Computed values

Task: estimate the r²SCAN result for HfCoGa2 (I4mm).
Answer: interband ε2 (3 eV) 20 and interband ε2 (5 eV) 12